DFT results

compound, space group, system, method, result
WRe3S6Te2, "P3m1, #156", -, PBEsol, magnetic moment per atom 0.0 μB per atom
Al3BAs3Sb, "P3m1, #156", at the lattice parameters of Al3BP3Sb, HSE06, theoretical band gap 0.0 eV